Calculated properties

| Crystal | Space group | Theory | Result |
|---|---|---|---|
| AlZnY | Ima2 | r²SCAN | formation energy -0.51 eV per atom |
| IrRhNiO₆ | P3̄1c | r²SCAN+U | magnetisation 0.25 T; spin polarisation at Fermi level -98 % |
| MnZn₂MgS₄ | I4̄2m | r²SCAN | bulk modulus 69 GPa |
| CuAu-ordered AlGaN₂ | P4̄m2 | r²SCAN | electron density of states mass 0.27 m_e; effective density of conduction states at 300 K 3.5e+18 per cm³; distance to the next conduction band 0.69 eV; hole mass 1.1 m_e; hole density of states mass 2.6 m_e; effective density of valence states at 300 K 1e+20 per cm³ |